Calculated properties

Formula & Case & Theory & Remark & ¹⁷O isotropic hyperfine coupling constant [MHz] & ¹⁷O hyperfine tensor eigenvalue closest to zero [MHz] & Oxygen-17 principal hyperfine parameter A of intermediate magnitude [MHz] & ¹⁷O hyperfine principal value (largest in magnitude) [MHz] \\
\hline
InGaZnO₄ quenched into the amorphous state at 3 K ps⁻¹ & O atom (neighbours Ga at 1.85 Å (which has 4 O), In at 2.14 Å (4 O), Zn at 2.17 Å (4 O), Zn at 2.48 Å (5 O); 1.66 Å from the defect) at an O vacancy (charge +1; the missing O was bonded to 1 In, 1 Ga and 1 Zn; nearest metals In at 1.8 Å, Ga at 2.2 Å, Zn at 2.2 Å, Zn at 2.8 Å and Ga at 3.0 Å) & r2SCAN & not checked against measurements; a learned potential made the glass; it may ionize in a larger cell; this form is never the stable one in HSE06 & -77.0 & -65.0 & -65.0 & -101 \\